Simulation summary

Within LAK on r²SCAN geometries, an O atom (bonded to 2 In and 2 Zn; 3.83 Å from the defect) at an O vacancy holding two H (charge +2; as one H on metal and a hydroxyl; the missing O was bonded to 3 In and 1 Zn; nearest metals Zn at 1.7 Å, In at 2.0 Å, In at 2.6 Å, In at 3.0 Å and In at 3.6 Å) in amorphous In-Zn-O with In:Zn = 1:3 (remark: such values missed their lab check; a learned potential made the glass) is found to have a NQCC C_Q for ¹⁷O of 2.17 MHz.

Within ωB97M-V//ωB97X-D3(BJ), the gas-phase dissociation La(vinyl)3⁺ (rearranged) → La(vinyl)2 + C2H3⁺ (remark: not checked against measurements) is found to have a 0 K dissociation energy of 7.21 eV.

Within HSE06 on r²SCAN geometries, an O atom (bonded to 3 In and 1 Zn; 2.72 Å from the defect) at an O vacancy (charge +2; the missing O was bonded to 2 In and 1 Zn; nearest metals Zn at 1.7 Å, In at 2.5 Å, In at 2.6 Å, In at 3.4 Å and In at 3.5 Å) in amorphous In-Ga-Zn oxide (In:Ga:Zn = 10:1:1) (remark: such values missed their lab check; a learned potential made the glass) is found to have a NQCC C_Q for ¹⁷O of -3.79 MHz.

Within LAK with a full core hole on r²SCAN geometries, an O atom (neighbours Ga at 1.86 Å (which has 4 O), Zn at 2.03 Å (4 O), Zn at 2.05 Å (4 O), Zn at 2.11 Å (5 O)) in amorphous Ga-Zn oxide (Ga:Zn = 2:1) (defect-free, quenched sample 5, 1 eV broadening, energy scale calibrated to ZnO's measured peak) (remark: not checked against measurements; a learned potential made the glass) is found to have an O K-edge XAS peak cross-section (1st of 2 peaks) of 1.20 Mb and an oxygen K-edge photoabsorption cross section at peak 2 of 2 of 0.68 Mb.

Within B3LYP-D4/C-PCM, the aqueous-phase reaction Si(OH)₃-Si(SiH₃)₂GeH₃ + F⁻ (Si–Si cleavage, SiGe cluster model) (3 additional explicit H₂O, etchant at 1 mol L⁻¹, associative reaction path) (remark: this method missed its lab check) is found to have a ΔG at 25 °C from the lower to the upper of the two points defining the ωB97M-V barrier of 53.2 kJ mol⁻¹.

Within binary-encounter-Bethe (BEB) theory on G0W0 levels//ωB97X-D3(BJ), gaseous Zr(SiH3)4 (name: tetrakis(silyl)zirconium) (remark: not checked against measurements) is found to have a kiz (Maxwellian, Te = 2 eV) of 1.1e-15 m³/s, a kiz (Maxwellian, Te = 3 eV) of 8.3e-15 m³/s, a kiz (Maxwellian, Te = 5 eV) of 4.8e-14 m³/s and a kiz (Maxwellian, Te = 10 eV) of 2.2e-13 m³/s.

Within r²SCAN ΔSCF, the (Si(B) + Va(B)) complex in zinc-blende boron arsenide (charge -2, atom: As with 3 B at 2.07 Å, 2.0 Å from the defect) (remark: such values missed their lab check; one k-point can split like atoms by about 0.3 eV) is found to have an As 3d core-level binding energy shift from the defect-free crystal of -2.16 eV, an initial-state contribution to the As 3d core-level shift relative to the perfect crystal of -2.13 eV and a final-state term of the As 3d CLS (referenced to the defect-free bulk) of -0.03 eV.

Within r²SCAN+rVV10, polar orthorhombic HfO₂ (space group 29) with a cation-site Sn fraction of 6.25% (coherent with the (001) plane of the polar phase at 0% biaxial strain, in its own most stable orientation, one SQS supercell (Hf₃₀Sn₂O₆₄)) is found to have an average Bader charge of Sn of 2.60 e, an average Bader charge of Hf of 2.73 e and an average Bader charge of O of -1.36 e.

the reaction Rh(CH2CHCHCH2)(Cp)* → Rh(CH2CHCCH2)(Cp)* + H* on Rh(211) precovered with 1.7 (Cp) per nm² (in-plane cell area 1.78 nm²) was studied in rev-vdW-DF2 (remark: the layer rearranges into a higher form than its reference, and a lower one may exist; the search may have missed a lower arrangement of the layer), where its TS C···H distance (bond cleavage) equals 1.54 Å, its rigid-slab imaginary frequency at the first-order saddle point, given as a positive number equals 622 1/cm, its net QTAIM charge on the adsorbate in the transition state equals -0.49 e and its ZPE difference between transition state and initial state equals -0.16 eV.

gaseous Cr(C2Me2)(CO)4⁺ (doublet, cation of: (2-butyne)tetracarbonylchromium) was studied in B2GP-PLYP-D3(BJ)//ωB97X-D3(BJ), where its ΔE_elec (quartet − doublet) equals 1.05 eV.

Within CCSD(T)//ωB97X-D3(BJ), the gas-phase dissociative ionization e⁻ + ZrCp(OH)2 → Zr(OH)2⁺ + Cp + 2 e⁻ (remark: not checked against measurements) is found to have a 0 K thermochemical threshold energy of 10.88 eV.

Within r²SCAN+rVV10, the band of the symmetric Si-H stretch of SiH2 bonded to two O (one mode per cell) at the reacting site after the step O-SiH2(NEt2)* + H2O → O-SiH2(OH)* + HNEt2 (earlier: SiH2(NEt2)2 binds at O-H and loses NEt2 as HNEt2) on amorphous InGaZnO4 with 6.9 OH per nm² (1.2 nm² cell) (remark: one small patch, and a learned potential made the glass; the product may have lower forms) is found to have a mean bond distance of the stretching bonds of 1.493 Å and a Cartesian harmonic force constant k coupling the two atoms along their bond of 15.0 eV/Å².